Calculated properties

monoclinic HfO2 in P21/c, S on O's site next to Ta on Hf's site, charge -1, spin 1, on the O site with 3 Hf at a mean 2.08 Å, about C1 symmetry, nucleus: Hf with 7 O at 2.06 to 2.25 Å, 3.32 Å from the atom with the most spin; PBEsol on HSE06 geometries (remark: hardly checked against measurements for such a metal; the isotropic part lacks core polarization); ¹⁷⁷Hf isotropic hyperfine parameter a_iso: 6.33 MHz; ¹⁷⁷Hf anisotropic hyperfine parameter b (A∥ = a + 2b): 0.03 MHz